Computed values

- tetragonal ordered Hf0.5Zr0.5O2 (P-4m2), +0.8% biaxial strain in the (001) plane: GW (G₀W₀@LDA) theoretical minimum direct band gap 6.079 eV
- monoclinic Sn3Ge2SiN8 (Pm): DFT-LDA theoretical minimum direct band gap 1.044 eV